Computed values

With DFT-r2SCAN, we obtain for LaPt3As (space group #129) a ħω_p (intraband, unscreened) of 3.72 eV, a minimum unscreened plasma energy over polarizations of 3.48 eV, an energy of the lowest plasmon mode of 12.79 eV, a solar energy absorption of an opaque layer of 44 %, a visible light transmittance of a 10 nm film of 26 % and an energy width ΔE of the hyperbolic window of 0.00 eV. Calculations on SrRh2B2 (space group #70) with DFT-r2SCAN yield a ħω_p (intraband, unscreened) of 2.37 eV, a minimum unscreened plasma energy over polarizations of 1.78 eV, an energy of the lowest plasmon mode of 12.89 eV, a solar energy absorption of an opaque layer of 51 %, a visible light transmittance of a 10 nm film of 24 % and an energy width ΔE of the hyperbolic window of 0.01 eV. With DFT-r2SCAN, we obtain for Sr2MgPd3Zn4 (space group #115) a ħω_p (intraband, unscreened) of 5.01 eV, a minimum unscreened plasma energy over polarizations of 4.72 eV, an energy of the lowest plasmon mode of 10.28 eV, a plasmonic FOM (−Re ε/Im ε) at 633 nm of 1.2, a solar energy absorption of an opaque layer of 28 % and a visible light transmittance of a 10 nm film of 39 %. Calculations on L10 Ni2FeGa with DFT-r2SCAN yield a ħω_p (intraband, unscreened) of 6.55 eV, a minimum unscreened plasma energy over polarizations of 6.44 eV, an energy of the lowest plasmon mode of 16.51 eV, a solar energy absorption of an opaque layer of 38 %, a visible light transmittance of a 10 nm film of 20 % and an energy width ΔE of the hyperbolic window of 0.00 eV. With DFT-r2SCAN, we obtain for Ca4Au3Ga (space group #25) a ħω_p (intraband, unscreened) of 3.58 eV, a minimum unscreened plasma energy over polarizations of 2.81 eV, an energy of the lowest plasmon mode of 10.76 eV, a plasmonic FOM (−Re ε/Im ε) at 633 nm of 0.98, a solar energy absorption of an opaque layer of 36 % and a visible light transmittance of a 10 nm film of 50 %. With DFT-r2SCAN, we obtain for LaSi3 (space group #194) a ħω_p (intraband, unscreened) of 6.34 eV, a minimum unscreened plasma energy over polarizations of 3.95 eV, an energy of the lowest plasmon mode of 14.37 eV, a plasmonic FOM (−Re ε/Im ε) at 633 nm of 0.02, a solar energy absorption of an opaque layer of 36 % and a visible light transmittance of a 10 nm film of 16 %. Calculations on Mg2Zn2Ga (space group Immm) with DFT-r2SCAN yield a ħω_p (intraband, unscreened) of 6.67 eV, a minimum unscreened plasma energy over polarizations of 6.59 eV, an energy of the lowest plasmon mode of 12.57 eV, a plasmonic FOM (−Re ε/Im ε) at 633 nm of 0.57, a solar energy absorption of an opaque layer of 27 % and a visible light transmittance of a 10 nm film of 12 %. With DFT-r2SCAN, we obtain for Sr2PdSn6 (space group P-3m1) a ħω_p (intraband, unscreened) of 4.90 eV, a minimum unscreened plasma energy over polarizations of 3.90 eV, an energy of the lowest plasmon mode of 12.58 eV, a plasmonic FOM (−Re ε/Im ε) at 633 nm of 0.26, a solar energy absorption of an opaque layer of 34 % and a visible light transmittance of a 10 nm film of 22 %.